{"compound": "clean (111) facet of Cu", "system": "(ethylcyclopentadienyl)(pyrrolyl)ruthenium adsorbed on a full inhibitor layer of aniline (bound by aniline → C6H6N* + ½ H2; 5.4 per nm²), at a gas pressure of 10 Pa, in a 1.48 nm² simulation cell", "method": "transition-state theory on rev-vdW-DF2//r²SCAN+rVV10", "remark": "not checked against measurements; with estimated vibrations", "log10 of the equilibrium fractional coverage by the intact molecule at 250 °C, ignoring reactions": -10.4}
{"compound": "bare Ru(0001)", "system": "reaction CoCp2 → C10H9Co* + H* (by C-H scission; CoCp2 = bis(cyclopentadienyl)cobalt) at a full inhibitor layer of (dimethylamino)trimethylsilane (bound by SiMe3(NMe2) → SiC5H14N* + ½ H2; 1.9 per nm²), 1.57 nm² cell, gas at 10 Pa", "method": "transition-state theory on r²SCAN+rVV10", "remark": "not checked against measurements; an unconfirmed saddle; assumes that the H is carried off; the inhibitors move aside, over an unknown barrier; with estimated vibrations", "log10 of the net rate per site in s⁻¹ at 150 °C, ignoring competing reactions": 0.5, "log10 of the net rate per site in s⁻¹ at 250 °C, ignoring competing reactions": 0.2, "log10 of the net rate per site in s⁻¹ at 350 °C, ignoring competing reactions": 0.1}
{"compound": "amorphous HfO2 surface with an OH density of 6.7 nm⁻²", "system": "reaction Hf(NO3)4 → Hf(NO3)3* + NO3* at a full inhibitor layer of aniline (bound by aniline + OH* → C6H6N* + H2O; 4.2 per nm²), less one molecule per cell,, 1.19 nm² supercell", "method": "r²SCAN+rVV10", "remark": "not checked against measurements; one patch of a glass that a learned potential made", "reaction energy to the adsorbed products, relative to the separated reactants [eV]": -0.91}
{"compound": "amorphous SiO2 with 4.1 F per nm²", "system": "reaction Mo(PhEt)2 → Mo(PhEt)* + PhEt (Mo(PhEt)2 = bis(ethylbenzene)molybdenum), 1.45 nm² cell", "method": "HSE06-D3(BJ)//r²SCAN+rVV10", "remark": "r2SCAN+rVV10 missed its lab check on barriers; a lower path may exist; a structure isn't fully relaxed; one patch of a glass that a learned potential made; the products lie above the transition state; the slab has a lower form", "TS energy relative to separated reactants [eV]": 1.37}
{"compound": "bare cubic TaN(100), distorted", "system": "reaction HfCp2Cl2 → Hf(C5H5)Cl2* + C5H5* (HfCp2Cl2 = dichlorobis(cyclopentadienyl)hafnium), 1.54 nm² cell", "method": "rev-vdW-DF2//r²SCAN+rVV10", "remark": "r2SCAN+rVV10 missed its lab check on barriers; a higher saddle may lie on the way; a structure isn't fully relaxed; its electronic state is in doubt; the ideal slab's distortion is peculiar to this cell; the saddle covers only part of the step", "activation barrier from the adsorbed state [eV]": 0.50, "TS energy relative to separated reactants [eV]": -1.71}
{"compound": "clean (110) facet of W", "system": "reaction [C5H4N]* + Mo(cht)(CO)3 → [C5H4N]Mo(cht)(CO)2* + CO (Mo(cht)(CO)3 = tricarbonyl(cycloheptatriene)molybdenum) at a full inhibitor layer of pyridine (bound by pyridine → C5H4N* + ½ H2; 4.7 per nm²), 1.48 nm² supercell", "method": "r²SCAN+rVV10", "remark": "not checked against measurements; a higher saddle may lie on the way; a spectator ligand has slipped on or left its metal; an unconfirmed saddle", "TS energy relative to separated reactants [eV]": 2.08, "activation barrier from the adsorbed state [eV]": 2.71}
{"compound": "native cobalt oxide, modelled as wurtzite CoO(0001) with 5.7 bridging OH/nm²", "system": "reaction MoO2Cl2 → MoO2Cl* + Cl* at a full inhibitor layer of aniline (bound by aniline + OH* → C6H6N* + H2O; 3.6 per nm²), at a gas pressure of 10 Pa, in a 1.40 nm² simulation cell", "method": "transition-state theory on optB88-vdW//r²SCAN+rVV10", "remark": "not checked against measurements; a higher saddle may lie on the way; from a constrained structure, not a true saddle; the product can fall back, so it assumes a further step that takes 1 s; this method nearly closes the oxide's gap; with estimated vibrations", "log10 of the net rate per site in s⁻¹ at 250 °C, ignoring competing reactions": -1.9, "log10 of the net rate per site in s⁻¹ at 400 °C, ignoring competing reactions": -1.3, "log10 of the net rate per site in s⁻¹ at 550 °C, ignoring competing reactions": -2.0}
{"compound": "Si0.5Ge0.5(100)-2×1 surface with one chlorine atom bonded to each end of every dimer", "system": "reaction PH2(tBu) → PH(tBu)* + H* (PH2(tBu) = (tert-butyl)phosphine), 1.22 nm² supercell", "method": "ωB97M-V//r²SCAN+rVV10", "remark": "r2SCAN+rVV10 missed its lab check on barriers; a lower, reacted state exists; one random arrangement of the alloy", "activation barrier from the adsorbed state [eV]": 1.33}
{"compound": "bare TiN(100) slab", "system": "reaction 2 C8H17S* → C16H34S* + S* at a full inhibitor layer of 1-octanethiol (bound by OctSH → C8H17S* + ½ H2; 5.6 per nm²), 1.78 nm² supercell", "method": "optB88-vdW//r²SCAN+rVV10", "remark": "r2SCAN+rVV10 missed its lab check on layers' densities and losses; other bonds change too; the products may lie far above their lowest places", "reaction energy with products adsorbed [eV]": 0.77}
{"compound": "bare Pnma-NiSi(010) (b < a, c)", "system": "reaction [C4H9S]* + Ru(EtCp)2 → EtCp* + [C4H9S]Ru(EtCp) (Ru(EtCp)2 = bis(ethylcyclopentadienyl)ruthenium) at a full inhibitor layer of butanethiol (bound by BuSH → C4H9S* + H*; 4.4 per nm²), at a gas pressure of 10 Pa, in a 1.13 nm² simulation cell", "method": "transition-state theory on optB88-vdW//r²SCAN+rVV10", "remark": "not checked against measurements; from a constrained structure, not a true saddle; the slab has a lower form; with estimated vibrations", "log10(k/s⁻¹) from the adsorbed state at 250 °C": -37.8}
{"compound": "a-MoO3 with 4.1 OH/nm² (Mo native oxide model)", "system": "reaction O-H* + MoCl5 → O-MoCl4* + HCl at a full inhibitor layer of pyridine (bound by pyridine → C5H4N* + H*; 2.0 per nm²), 1.46 nm² supercell", "method": "optB88-vdW//r²SCAN+rVV10", "remark": "not checked against measurements; a structure isn't fully relaxed; its electronic state is in doubt; one patch of a glass that a learned potential made", "ΔE_rxn (separated reactants → separated products) [eV]": -1.27}
{"compound": "clean (110) facet of Mo", "system": "inhibitor layer of benzenethiol (bound by PhSH → C6H5S* + ½ H2), 1.54 nm² supercell", "method": "r²SCAN+rVV10", "remark": "this method missed its lab check on layers' densities and losses", "saturation coverage, until sites run out or further molecules gain over 2.0 eV less than the first [molecules per nm²]": 2.0}